DFT results

1. ReNBr<sub>3</sub> [P-1]: r2SCAN+rVV10 volume 26.7 Å³ per atom